First-principles data

[B2GP-PLYP-D3(BJ)//ωB97X-D3(BJ)] gas-phase ion-pair formation e⁻ + SiI(OMe) → Si(OMe)⁺ + I⁻ + e⁻ (remark: not checked against measurements): thermochemical threshold at 0 K = 6.38 eV
[HSE06 + one-dimensional multiphonon theory] wurtzite ZnO (P63mc), vacancy of O, net spin 0 μB at charge +2 and 1 μB at charge +1 (remark: one charge is never the lowest (negative U); from an extrapolated curve; near or past the s-wave limit, so it only shows fast capture; such values missed their lab check badly, and real capture can be far faster): direct nonradiative multiphonon electron capture cross section at T = 300 K, initial charge state +2 = 2.3e-12 cm², direct nonradiative multiphonon electron capture cross section at T = 150 K, initial charge state +2 = 2.3e-12 cm², direct nonradiative multiphonon electron capture cross section at T = 450 K, initial charge state +2 = 2e-12 cm², Cn (300 K, direct multiphonon capture, defect charge q = +2 before capture) = 5.4e-05 cm³/s, Eσ for electron capture near 300 K, initial charge state q = +2 = -0.01 eV
[LAK] lutetium tritelluride (Cmcm), r2SCAN cell and atomic positions, with b > c > a (remark: without dispersion, so weakly bound layers or chains may lie too far apart): specific Sharvin conductance, (111) plane = 0.409 ×10¹⁵ S/m²
[optB88-vdW//rev-vdW-DF2] RuCl2(CO)2 adsorbate on RuAl(100), Al-terminated (remark: the same calculation in rev-vdW-DF2 missed its lab check): formation energy with Ru(s), CH4(g), H2O(g), HCl(g) and H2(g) as reference species = -0.87 eV
[PBEsol on HSE06 geometries] diamond cubic elemental silicon, substitutional Pd impurity, charge -1, spin 1/2, about C1 symmetry, nucleus: Si with 4 Si at 2.35 to 2.38 Å, 3.67 Å from the atom with the most spin, mean of 2 alike (remark: not the lowest state that a search found; the ground state is unsure; rough, as it's sensitive to the k-mesh; the isotropic part lacks core polarization): isotropic ²⁹Si hyperfine parameter A_iso = -11.6 MHz, b(²⁹Si) (A∥ = a + 2b) = -1.74 MHz
[PBEsol on HSE06 geometries] α-quartz silicon(IV) oxide, Al-vacancy pair (Al_Si–v_O), charge 0, spin 1/2, about C1 symmetry, nucleus: O with 2 Si at 1.60 to 1.62 Å, 1.6 Å from the atom with the most spin, the higher in isotropic coupling's size of 2 such (remark: this charge is never the stable one): ¹⁷O Fermi contact term = -72.0 MHz, ¹⁷O anisotropic HFCC A_aniso (A∥ = A_iso + 2A_aniso) = -8.46 MHz, nuclear quadrupole coupling constant of ¹⁷O = -5.25 MHz, atomic spin population (Voronoi partitioning) = 0.059 electrons
[GGA-PBEsol] Mo2N (I41/amd), randomly placed O atoms on N sites, 6.2 per 100 lattice sites, or 19% of the N sites (remark: the perfect host distorts too; even the perfect host changes shape in PBEsol, so it may not keep this structure): root-mean-square displacement of atoms from their ideal lattice positions = 0.10 angstrom, largest principal strain against the perfect crystal at equal volume (in any cell, uncertain by up to 2 points) = 2.1 %
[r2SCAN+rVV10] O-precovered Ru(0001) (0.25 ML, hcp sites, 2×2), Cl atom (bonded to Mo, and to 2 Ru of the surface) of intact adsorbed MoOCl4, adsorbed at a surface density of 0.99 × 10¹⁴ per cm² (remark: at best metastable, as a reacted form is lower): bond distance R(Cl–Mo) = 2.62 angstrom, d_min(Cl_ads–Ru_surf) = 2.44 angstrom, distance from Cl to the farthest surface Ru atom bonded to it = 2.45 angstrom, height above the topmost non-hydrogen atom of the adsorbate-free surface = 0.9 angstrom
[r2SCAN + T-matrix and Boltzmann transport] 3C-carborundum (F-43m), Co-on-C substitution, q = +1, Co relaxed off-site to a vacancy–interstitial-like geometry, no electron–phonon scattering, defect density 1e20 cm⁻³ (remark: this method missed its lab check on dopants that give free carriers; the defect's scattering is probably a little low): mode-averaged phonon-defect scattering rate at ν = 2 THz = 2.2 ns⁻¹, mode-averaged phonon-defect scattering rate at ν = 3 THz = 350 ns⁻¹, mode-averaged phonon-defect scattering rate at ν = 4 THz = 27 ns⁻¹, mode-averaged phonon-defect scattering rate at ν = 6 THz = 250 ns⁻¹, mode-averaged phonon-defect scattering rate at ν = 8 THz = 160 ns⁻¹, mode-averaged phonon-defect scattering rate at ν = 12 THz = 140 ns⁻¹
[HSE06 on r2SCAN geometries] amorphous In-Ga-Zn oxide (In:Ga:Zn = 3:1:1), O atom (bonded to 2 In and 1 Zn; to 3 In and 1 Zn without the defect; 2.57 Å from the defect) at an O vacancy holding one H (charge -1; as H on metal; the missing O was bonded to 2 In and 1 Ga; nearest metals Ga at 1.9 Å, In at 2.2 Å, In at 2.5 Å, In at 3.5 Å and In at 3.7 Å) (remark: such values missed their lab check; a learned potential made the glass; it may ionize in a larger cell; metals trap two of the electrons, and in HSE06 such forms are almost never as stable as charge +1): ¹⁷O C_Q = 2.75 MHz
[r2SCAN+rVV10] short-circuited NiAl/BaTiO3/NiAl (001) heterostructure with Ni-terminated NiAl and with BaTiO3 in the tetragonal P4mm phase, 16 cation planes thick, ending in TiO2 below and BaO above, CsCl-type NiAl strained to fit the film, abrupt single-domain model, polarized toward the top interface, planes counted from the interface that the polarization points away from (remark: not checked against measurements): plane-resolved DOS at E = EF in cation plane no. 7 = 6.4e-05 per eV per cation, plane-resolved DOS at E = EF in cation plane no. 8 = 6.7e-07 per eV per cation, plane-resolved DOS at E = EF in cation plane no. 9 = 1.3e-05 per eV per cation, plane-resolved DOS at E = EF in cation plane no. 10 = 2.5e-07 per eV per cation, plane-resolved DOS at E = EF in cation plane no. 11 = 7.2e-05 per eV per cation, plane-resolved DOS at E = EF in cation plane no. 12 = 4.5e-06 per eV per cation
[r2SCAN-D4//ωB97X-D3(BJ)] intermediate minimum on the potential energy surface for the gas-phase ligand exchange NbF5 + TiCl4 → NbClF4 + TiCl3F, singlet spin state, old bonds retained alongside the new (remark: not checked against measurements): relative enthalpy at 298 K (vs. separated reactants) = -33.4 kJ mol⁻¹